Computed values

planar-constrained hexagonal h-AlN with 12.5% of the cations replaced by Ca and 12.5% by Hf, zero pressure, one Al$_{36}$Ca$_{6}$Hf$_{6}$N$_{48}$ SQS by r²SCAN+rVV10 → effective coordination number of Al 4.3, mean bond length of Al 1.963 Å, effective coordination number of Hf 4.7, mean bond length of Hf 2.094 Å, effective coordination number of Ca 4.9, mean bond length of Ca 2.251 Å
oxygen interstitial defect in a-In-Zn-O, In/Zn = 5/1, site that forms a peroxide in charge state 0, with O–In bond lengths of 2.11 and 2.17 Å for one O and 2.12 and 2.16 Å for the other, E$_{F}$ at the CBM, referenced to ½O$_{2}$ by HSE06 (relaxed in HSE06) (remark: a learned potential made the glass; not checked against measurements, and a related check on crystals missed; one site in one model; includes a lasting rearrangement of the glass; a lower form of another sort isn't counted) → formation energy (charge -1) 1.14 eV
the gas-phase reaction WOBr → WBr + O by PBE0-D3(BJ) (remark: not checked against measurements) → reaction enthalpy at 298 K 700.6 kJ/mol, reaction entropy at 298 K and 1 bar 118 J/(mol K)
a-SiO$_{2}$ with an OH site density of 4.1 sites/nm², TiCl4 adsorbed on a full inhibitor layer of acetic acid (bound by AcOH + OH* → C2H3O2* + H2O; 3.4 per nm²), less one molecule per cell,, supercell area of 1.45 nm² by transition-state theory on HSE06-D3(BJ)//r²SCAN+rVV10 (remark: not checked against measurements; one patch of a glass that a learned potential made; the slab has a lower form; with estimated vibrations) → Arrhenius activation energy of molecular desorption (250 °C) 0.86 eV, log10 of the rate constant of molecular desorption in s⁻¹ (150 °C) 6.7, log10 of the rate constant of molecular desorption in s⁻¹ (250 °C) 8.7, log10 of the rate constant of molecular desorption in s⁻¹ (350 °C) 10.0
LuSi (Cmcm, #63), complex of one Lu atom on an Si site and one Si vacancy by r²SCAN + transition-state theory with r²SCAN vibrations (remark: this method missed its lab check on diffusion in compounds) → log10 of the defect's own diffusion coefficient in cm²/s at 300 °C (along c) -21.8
gaseous MoH2F3, name: trifluorodihydridomolybdenum by binary-encounter-Bethe (BEB) theory on Hartree-Fock orbitals with an ωB97M-V threshold (remark: not checked against measurements; Hartree-Fock's electronic state may differ from DFT's) → peak total electron-impact ionization cross section 7.50 Å², electron energy at the peak of the ionization cross section 108 eV
gas-phase dissociative ionization e⁻ + InCl3(PMe3) → InCl3 + PMe3⁺ + 2 e⁻ by PBE0-D3(BJ)//ωB97X-D3(BJ) (remark: not checked against measurements) → thermochemical threshold energy at 0 K 9.16 eV
vacancy of Li at the 180° domain wall on (11-20) in R3c LiTaO3, Y-wall geometry, charge state -1, defect at (0.25, 0.25, 0.25) in the paraelectric parent's rhombohedral setting, one defect per 81 Å² of wall area by r²SCAN on r²SCAN+rVV10 geometries (remark: not checked against measurements) → barrier for the same area of wall without the defect 0.116 eV
Si (Fd$\bar{3}$m, #227), Ta on an interstitial site at the Shockley partial with a 90° angle between Burgers vector and dislocation line, Burgers vector 1/6⟨112⟩, line along ⟨110⟩, glide plane (111), core structure: glide set, with the double-period reconstruction, one defect per 15.4 Å of line by r²SCAN → distance from Ta to its nearest atom (in the bulk, charge 0) 2.45 Å, Löwdin charge of Ta (in the bulk, charge 0) 0.03 e, Hirshfeld moment of Ta (in the bulk, charge 0) 0.33 μB, relaxation volume (in the bulk, charge 0) 6.5 Å³
reaction Ti(N(CH3)2)2(NH3)(Cp)* → Ti(N(CH3)2)2(Cp)* + NH3* on N/Ti-terminated TiN(100) by RPBE//rev-vdW-DF2 → activation barrier from the adsorbed reactant 0.31 eV
Pd$_{5}$TlP (P4/mmm, #123), r2SCAN-optimized geometry by HSE → mean Fermi velocity 8.33 ×10⁵ m/s
free-standing 2H-WSe$_{2}$ monolayer with Ni at the W site by r²SCAN+rVV10 (remark: a lower bound, as the guest's own compounds aren't counted; not checked against measurements) → formation energy when neutral (W-rich, with Ni from fcc Ni) 3.38 eV, formation energy when neutral (Se-rich, with Ni from fcc Ni) 1.76 eV
bare Mo(110) surface, surface Mo atom (bonded to 10 Mo, and to N and C of the adsorbate; 0.1 Å above the adsorbate-free surface's top heavy atom) beside intact adsorbed 1,2,4-triazole, at a coverage of 0.89/nm² by r²SCAN on r²SCAN+rVV10 geometries → Bader charge of Mo (ground state) 0.35 e, Bader charge of Mo (with the core hole, counting its charge) -0.10 e
monoclinic HfO2 (P21/c), Si on Hf's site, net spin 0 μB at charge 0 and 1 μB at charge -1, in a metastable form at charge 0 by DD-r²SCAN (remark: such values missed their lab check) → vertical photoionization energy (electron release from charge -1) 3.71 eV
gaseous Ti(NEtMe), name: (ethylmethylamido)titanium by ωB97M-V//ωB97X-D3(BJ) (remark: not checked against measurements; a ground state's spin is unsure) → vertical ionization energy 5.82 eV, adiabatic ionization energy (the cation is rearranged) 5.55 eV, vertical electron affinity 0.64 eV, adiabatic electron affinity 0.76 eV
α-Al$_{2}$O$_{3}$ (R$\bar{3}$c, #167), Ge$_{Al}$–H$_{i}$ pair, net charge -2 e by r²SCAN (remark: such values missed their lab check, which had only other elements) → initial-state Al 2p binding-energy shift from the perfect crystal (one atom 2.5 Å from the defect's centre) -0.39 eV, initial-state Al 2p binding-energy shift from the perfect crystal (one atom 2.9 Å from the defect's centre) -0.71 eV, initial-state Al 2p binding-energy shift from the perfect crystal (mean over 3 atoms 3.0 Å from the defect's centre) -0.74 eV, initial-state Al 2p binding-energy shift from the perfect crystal (one atom 3.7 Å from the defect's centre) -1.10 eV
LaPd$_{5}$ (P6/mmm, #191), r2SCAN-optimized geometry by HSE → product ρλ of resistivity and mean free path (constant mean free path, along a) 14.4 ×10⁻¹⁶ Ω m², product ρλ of resistivity and mean free path (constant mean free path, along c) 10.1 ×10⁻¹⁶ Ω m², product ρλ of resistivity and mean free path (constant mean free path, from the conductivity's mean over directions) 12.6 ×10⁻¹⁶ Ω m²
baddeleyite (ZrO$_{2}$), Te$_{O}$, O site surrounded by 3 Zr atoms averaging 2.09 Å away, m$_{tot}$(q = +8) = 0 μB, m$_{tot}$(q = +7) = 1 μB by r²SCAN (remark: it has rearranged away from the named sites; one charge is never the lowest (negative U); an unsure charge correction; one vibration describes it poorly; such values missed their lab check) → Huang Rhys factor (charge +8, from the geometry of charge +7) 54, effective phonon energy (charge +8, along the +8/+7 configuration coordinate) 31 meV, Huang Rhys factor (charge +7, from the geometry of charge +8) 70, effective phonon energy (charge +7, along the +8/+7 configuration coordinate) 27 meV, emission width at 0 K (electron capture at charge +8) 0.40 eV
NbOI$_{2}$ monolayer (NbOI$_{2}$ structure type), biaxially strained by -2%, initialized in a polar state and then relaxed by GGA-PBEsol (remark: not checked against measurements; it has no polar well) → computed band gap 0.63 eV
a-InGaZnO$_{4}$ obtained at a quenching rate of 3 K ps⁻¹, O atom (bonded to 1 In, 1 Ga and 2 Zn; 2.91 Å from the defect) at an O vacancy holding one H (charge +1; as H on metal; the missing O was bonded to 1 In, 1 Ga and 2 Zn; nearest metals Zn at 1.8 Å, In at 2.2 Å, Zn at 2.3 Å, Zn at 3.0 Å and Ga at 3.1 Å) by LAK on r²SCAN geometries (remark: such values missed their lab check; a learned potential made the glass) → quadrupole coupling C_Q of ¹⁷O -1.22 MHz
gas-phase dissociative ionization e⁻ + Si(allyl)F3 → Si(allyl)F2⁺ + F + 2 e⁻ by ωB97M-V//ωB97X-D3(BJ) (remark: not checked against measurements) → thermochemical threshold energy at 0 K 14.09 eV
formation of the Zn(OSiH$_{3}$)⁺/Cl⁻ ion pair in electron collisions with free ZnCl(OSiH$_{3}$) molecules by B2GP-PLYP-D3(BJ)//ωB97X-D3(BJ) (remark: not checked against measurements) → thermochemical threshold energy at 0 K 9.59 eV
bare (001) surface of C54-TiSi$_{2}$, surface Ti atom (bonded to 8 Si, and to Cl of the adsorbate; level with the adsorbate-free surface's top heavy atom; one of 3 alike) beside reacted SiHCl3 (split into Cl2HSi (on Si and Ti) and Cl (on Ti)), at a coverage of 0.64/nm² by RPBE ΔSCF on r²SCAN+rVV10 geometries (remark: its lab check passed, but had no case like this; the thin slab distorts; the surface is metastable, as it has a lower form; other products may be lower) → core-level Ti 2p3/2 binding-energy shift (relative to the substrate's own line) 0.53 eV
amorphous multicomponent oxide with In, Ga and Zn cations in a mole ratio of 2:1:2, Ga atom (bonded to 4 O; 3.31 Å from the defect) at interstitial H (charge -1; as a hydroxyl; nearest metals Zn at 2.6 Å, In at 2.7 Å, In at 2.7 Å, In at 2.8 Å and Zn at 3.0 Å) by LAK on r²SCAN geometries (remark: such values missed their lab check; a learned potential made the glass; metals trap two of the electrons, and in HSE06 such forms are almost never as stable as charge +1; includes a lasting rearrangement of the glass) → quadrupole coupling C_Q of ⁷¹Ga -16.8 MHz